Calculated properties

r2SCAN ΔSCF on r2SCAN+rVV10 geometries gives a C atom (bonded to 3 H and Si; one of 3 alike) of intact adsorbed SiMe3(NMe2) on bare RuAl(110) surface (adsorbate coverage of 1.00 per nm²) (remark: not checked against measurements) an initial-state part of the C 1s shift (relative to C bonded to 3 H and Si in gaseous SiMe3(NMe2), after adding the adsorbate-free surface's work function) of 1.49 eV.
r2SCAN ΔSCF on r2SCAN+rVV10 geometries predicts that a C atom (in C6H16N, which has no bond to the surface; bonded to 2 H, N and C; one of 3 alike) of reacted NEt3 (turned into C6H16N (with H from the slab, with no bond to the surface)) on Ru(0001), with a full layer of H in fcc hollows (coverage 0.99 per nm²) (remark: not checked against measurements; other products may be lower) has an initial-state part of the C 1s shift (relative to C bonded to 2 H, N and C in gaseous NEt3, after adding the adsorbate-free surface's work function) of 3.19 eV.
r2SCAN ΔSCF predicts that C on the Al site next to Ge on the Al site in alpha-alumina (charge +2, atom: C with 3 O at 1.30 Å, part of the defect) (remark: such values missed their lab check) has an initial-state part of the C 1s shift (relative to C on Al's site at charge +1) of 0.28 eV.
r2SCAN ΔSCF on r2SCAN+rVV10 geometries predicts that a C atom (bonded to 3 H and N; one of 6 alike) of intact adsorbed SiH(NMe2)3 on bare NiAl(110) surface (adsorbate coverage of 1.08 per nm²) (remark: not checked against measurements; at best metastable, as a reacted form is lower) has an initial-state part of the C 1s shift (relative to C bonded to 3 H and N in gaseous SiH(NMe2)3, after adding the adsorbate-free surface's work function) of 2.04 eV.